Computed values

[PET-OMAD-S (machine-learned potential)] Sc3RuPt2 (space group P-3m1) (remark: doubtful: the cell is unstable against strain in DFT): c44 = 24.50 GPa, ν (Hill average) = 0.427, longitudinal sound velocity v_l (polycrystalline) = 4.069 km/s, transverse wave speed c_T in a polycrystalline solid = 1.454 km/s, Θ_D (elastic) = 192.4 K
[DFT-PBEsol] CdMg2Te4Zn (space group #121), neutral missing Cd atom, periodic cell with 32 atoms (remark: doubtful: the moment doesn't fit the electron count, so bands are partly filled on this k-mesh): calculated width of the largest electronic gap close to E_F = 1.425 eV, calculated energy gap between occupied and unoccupied states = 0.000 eV